{"compound": "bare W(110)", "system": "C atom (in C4H10AlO; bonded to H, O and 2 C) of the adsorbed product of the step AlMe2(OiPr) → AlMe(OiPr)* + Me*, coverage 0.88 per nm²", "method": "PBEsol ΔSCF on r²SCAN+rVV10 geometries", "remark": "not checked against measurements; the product may have lower forms", "core-level C 1s binding-energy shift (relative to C bonded to H, O and 2 C in gaseous AlMe2(OiPr), after adding the adsorbate-free surface's work function) [eV]": -0.74}
{"compound": "clean Cu(100)", "system": "C atom (in C5MoO5; bonded to O and Mo) of reacted Mo(CO)6 (split into C5MoO5 (on Cu) and CO (on Cu)), adsorption density 0.99 nm⁻²", "method": "PBEsol ΔSCF on r²SCAN+rVV10 geometries", "remark": "not checked against measurements; other products may be lower; a charge-transfer final state, so the main line may lie higher", "C 1s core-level shift (work function of the adsorbate-free surface added) with respect to C bound to O and Mo in gaseous molybdenum hexacarbonyl [eV]": -2.54}